Calculations on SiGe [C2/m] with DFT (PBE) yield an a-axis lattice constant of 13.15 angstrom, a cell parameter along the b axis of 3.970 angstrom and a lattice constant c of 11.22 angstrom.